r2SCAN+rVV10 run on ditungsten nitride (W₂N) (P6₃/mmc) finished: total magnetic moment per atom = 0.00 Bohr magnetons per atom
r2SCAN+rVV10 run on Al8Sb7N (C2) finished: total magnetic moment per atom = 0.00 Bohr magnetons per atom
DFT (r2SCAN) run on Fe₃Co₇ (P4/mmm) finished: total magnetic moment per atom = 2.17 Bohr magnetons per atom
DFT (r2SCAN) run on Ta5Mo4Mn (C2/m) finished: total magnetic moment per atom = 0.00 Bohr magnetons per atom
DFT (r2SCAN) run on MoCoGe (Pnma) finished: total magnetic moment per atom = 0.34 Bohr magnetons per atom
DFT (r2SCAN) run on Ta₂NbW₈ (C2/m) finished: total magnetic moment per atom = 0.00 Bohr magnetons per atom
hybrid DFT (HSE06) run on orthorhombic yttrium indium oxide finished: total magnetic moment per atom = 0.00 Bohr magnetons per atom
DFT (r2SCAN) run on NiOs (P4/mmm) finished: total magnetic moment per atom = 0.00 Bohr magnetons per atom
DFT (r2SCAN) run on Pd4CdSi2 (P42/mnm) finished: total magnetic moment per atom = 0.00 Bohr magnetons per atom
hybrid DFT (HSE06) run on lanthanum tantalum oxynitride (LaTaON₂) (Fmmm) finished: total magnetic moment per atom = 0.00 Bohr magnetons per atom
DFT (r2SCAN) run on CaCu5-type YCu₅ (P6/mmm) finished: total magnetic moment per atom = 0.00 Bohr magnetons per atom
r2SCAN+rVV10 run on NaFePO4 (Pnma) finished: total magnetic moment per atom = 0.00 Bohr magnetons per atom
DFT (r2SCAN) run on Ti₄Al₃C₆ (P6₃/mmc) finished: total magnetic moment per atom = 0.00 Bohr magnetons per atom
DFT (r2SCAN) run on Ho₃ONSe₂ (C2/m) (remark: 4f moments left out) finished: total magnetic moment per atom = 0.00 Bohr magnetons per atom
DFT (r2SCAN) run on CaPdZn (Imma) finished: total magnetic moment per atom = 0.00 Bohr magnetons per atom
DFT (r2SCAN) run on SrPdCd₄ (Cmcm) finished: total magnetic moment per atom = 0.00 Bohr magnetons per atom
r2SCAN+rVV10 run on Pb₂₇CuSn₈Te₃₆ (Pm) finished: total magnetic moment per atom = 0.00 Bohr magnetons per atom
r2SCAN+rVV10 run on BaZnS₂ (Pnma) finished: total magnetic moment per atom = 0.00 Bohr magnetons per atom
DFT (r2SCAN) run on Cu₂CdSiTeS₃ (Cm) finished: total magnetic moment per atom = 0.00 Bohr magnetons per atom
hybrid DFT (HSE06) run on Ca₂PtO₄ (P6̄2m) finished: total magnetic moment per atom = 0.00 Bohr magnetons per atom
DFT (r2SCAN) run on Be₃₅FeSe₃₆ (P1) finished: total magnetic moment per atom = 0.00 Bohr magnetons per atom
DFT (r2SCAN) run on V₂Fe₇ (P3̄m1) finished: total magnetic moment per atom = 1.47 Bohr magnetons per atom
r2SCAN+rVV10 run on LiLaAs (P6̄m2) finished: total magnetic moment per atom = 0.31 Bohr magnetons per atom
DFT (r2SCAN) run on LuTiGe (P4/nmm) finished: total magnetic moment per atom = 0.17 Bohr magnetons per atom
DFT (r2SCAN) run on B2 ZrPd (Pm-3m) finished: total magnetic moment per atom = 0.00 Bohr magnetons per atom
DFT (r2SCAN) run on ZrCo₄Al (F4̄3m) finished: total magnetic moment per atom = 0.90 Bohr magnetons per atom
DFT (r2SCAN) run on AgMg₂AlS₄ (Pmn2₁) finished: total magnetic moment per atom = 0.00 Bohr magnetons per atom
DFT (r2SCAN) run on G-La2Si2O7 (P21/c) finished: total magnetic moment per atom = 0.00 Bohr magnetons per atom
DFT (r2SCAN) run on Mo₁₂NiSi₃ (Pmmm) finished: total magnetic moment per atom = 0.00 Bohr magnetons per atom
DFT (r2SCAN) run on Cd7Zn8GeSe8S8 (P1) finished: total magnetic moment per atom = 0.00 Bohr magnetons per atom
DFT (r2SCAN) run on Sc₃Ga₅O₁₂ (Cm) finished: total magnetic moment per atom = 0.00 Bohr magnetons per atom
DFT (r2SCAN) run on BiMoO₄ (Pnna) (remark: the magnetic order is undecided) finished: total magnetic moment per atom = 0.15 Bohr magnetons per atom